DFT results

formula & symmetry & method & remark & result \\
\hline
MgCdAt$_4$ & I4$_1$/a & HSE06+D3 & - & frequency of the highest optical mode at Γ in the computed cell 272.4 1/cm; mixing energy relative to MgAt$_2$ and CdAt$_2$ in the P42/nmc structure 0.324 meV atom⁻¹ \\
LuZr$_3$ & P4/mmm & PET-OMat-S (machine-learned potential) & without LO-TO splitting & highest Γ-point phonon frequency 160 1/cm \\
RbKNaTiOF5 & Imm2 & SCAN & doubtful: it includes the strain energy of another functional's geometry & E$_{form}$ -3.3 eV atom⁻¹ \\
Li$_2$ZnSnS$_2$Se$_2$ & C2 & MACE-MPA-0 (machine-learned potential) & - & compression modulus 36 GPa \\